We ran GGA-PBEsol on the (11-20) surface of LaAuAs in P3m1 (8.8 Å film) and found that its surface energy γ is 1.0 J/m^2.